compound & space group & system & method & result \\
\hline
AlAuTa & P4/nmm & - & DFT (r2SCAN) & cell length a 3.414 Å; c-axis length 8.781 Å; calculated density 13.14 g cm⁻³; average nearest-neighbor distance ⟨d$_{NN}$⟩ 2.712 Å \\
SiGe3O8 & P-4 & - & hybrid DFT (HSE06) & cell length a 5.059 Å; c-axis length 7.559 Å; calculated density 3.210 g cm⁻³; average nearest-neighbor distance ⟨d$_{NN}$⟩ 1.688 Å; minimum first-shell distance around Si 1.622 Å; maximum distance from Si to its first-shell neighbors 1.622 Å \\
AlGaMgSeSTe$_2$ & P1 & +1% biaxial strain in the (010) plane & DFT (r2SCAN) & cell length a 5.980 Å; lattice constant b 5.942 Å; c-axis length 6.918 Å; calculated density 4.042 g cm⁻³; average nearest-neighbor distance ⟨d$_{NN}$⟩ 2.432 Å; maximum distance from Ga to its first-shell neighbors 2.621 Å \\
ZnCd$_4$Te$_5$ & R3m & - & DFT (r2SCAN) & cell length a 4.570 Å; c-axis length 56.21 Å; calculated density 5.649 g cm⁻³; average nearest-neighbor distance ⟨d$_{NN}$⟩ 2.780 Å \\